First-principles data

HSE06+D3 gives an atomically thin sheet of orthorhombic InGaS2Se (space group Cmc2_1, orthorhombic) (1 layer) a theoretical smallest direct gap of 3.083 eV.